amorphous Ga-Zn-O with Ga:Zn = 1:1, random atom, undefected / r²SCAN ΔSCF (remark: not checked against measurements; a learned potential made the glass) / scatter (1σ) of the core-level Zn 2p binding-energy shift (over 16 sites): 0.41 eV / core-level Zn 2p binding-energy shift (relative to its element's mean in the defect-free film, mean over the 11 sites where it's bonded to 4 O): 0.11 eV / core-level Zn 2p binding-energy shift (relative to its element's mean in the defect-free film, mean over the 3 sites where it's bonded to 5 O): -0.16 eV
amorphous In-Ga-Zn-O (In:Ga:Zn = 2:1:1), metal atom (of those within 4 Å) whose 1s level changes most at interstitial H (charge +1) / LAK ΔSCF on r²SCAN geometries (remark: not checked against measurements; a learned potential made the glass; some sites aren't minima in HSE06; some sites include a lasting rearrangement of the glass) / scatter (1σ) of the core-level Zn 2p binding-energy shift (over 7 sites where that is Zn): 0.23 eV
amorphous In-Zn-O with In:Zn = 5:1, nearest metal to an H on metal at interstitial H (charge -1) / HSE06 ΔSCF on r²SCAN geometries (remark: not checked against measurements; a learned potential made the glass; some sites include a lasting rearrangement of the glass; most sites probably have a lower form) / scatter (1σ) of the core-level Zn 2p binding-energy shift (over 5 sites where that is Zn): 0.15 eV
amorphous In-Ga-Zn-O (In:Ga:Zn = 2:1:2), metal with a share of the trapped electrons at an O vacancy holding one H (charge -1; with two electrons trapped on metals) / r²SCAN ΔSCF (remark: not checked against measurements; a learned potential made the glass; most sites may ionize in a larger cell; some sites include a lasting rearrangement of the glass; most sites are probably less stable than at charge +1) / scatter (1σ) of the core-level Zn 2p binding-energy shift (over 5 sites where that is Zn): 0.40 eV
amorphous In-Ga-Zn-O (In:Ga:Zn = 5:1:6), metal atom (of those within 4 Å) whose 1s level changes most at an O vacancy (charge +2) / LAK ΔSCF on r²SCAN geometries (remark: not checked against measurements; a learned potential made the glass; some sites include a lasting rearrangement of the glass) / scatter (1σ) of the core-level Zn 2p binding-energy shift (over 14 sites where that is Zn): 0.37 eV